DFT results

compound & space group & system & theory & transverse strain (perpendicular to the load and to [2-1-10], at 11% tensile strain) [%] & transverse strain (perpendicular to the load and to [2-1-10], at 11.4% tensile strain) [%] & transverse strain (perpendicular to the load and to [2-1-10], at 11.8% tensile strain) [%] & transverse strain (perpendicular to the load and to [2-1-10], at 12.5% tensile strain) [%] \\
\hline
ruthenium metal & P6$_3$/mmc, hexagonal & ordered alloy formed by replacing 1 out of every 16 Ru atoms with Mo, neutral Ru15Mo cell of symmetry P-6m2, in tension along [0001], other stresses relaxed & DFT-r2SCAN & -1.9 & -2.0 & -2.0 & -2.2 \\